First-principles data

We ran r2SCAN on amorphous Ge32As32Te36 (remark: a learned potential made the glass) and found that its ε(0) is 25.428.

When amorphous Zn63Al22W10Mg5 oxide is calculated with r2SCAN (remark: a learned potential made the glass), the ε(0) is 13.113.

We ran r2SCAN on amorphous (Al2O3)0.183(TiO2)0.355(HfO2)0.331(SrO)0.13 (remark: a learned potential made the glass) and found that its ε(0) is 16.886.

We ran r2SCAN on amorphous Ge20Sb22Se58 (remark: a learned potential made the glass) and found that its ε(0) is 19.122.

When amorphous Ti77Ta13Bi5Ga5 oxide is calculated with r2SCAN (remark: a learned potential made the glass), the ε(0) is 27.099.

We ran r2SCAN on amorphous Al0.46La0.24Y0.19B0.11O0.734N0.51 (remark: a learned potential made the glass) and found that its ε(0) is 16.348.

When amorphous Si84Ca9B7 oxide is calculated with r2SCAN (remark: a learned potential made the glass), the ε(0) is 4.542.

When amorphous (SiO2)0.526(MgO)0.421(Li2O)0.053 is calculated with r2SCAN (remark: a learned potential made the glass), the ε(0) is 7.087.

We ran r2SCAN on amorphous Sb21Ga20Se49Te10 (remark: a learned potential made the glass) and found that its ε(0) is 18.959.

We ran r2SCAN on amorphous Si66Al12P12Y10 oxide (remark: a learned potential made the glass) and found that its ε(0) is 5.233.

We ran r2SCAN on amorphous Ge19Sb32Se49 (remark: a learned potential made the glass) and found that its ε(0) is 23.274.

When amorphous B64H29N7 at 2.025 g/cm³ is calculated with r2SCAN (remark: a learned potential made the glass), the ε(0) is 9.680.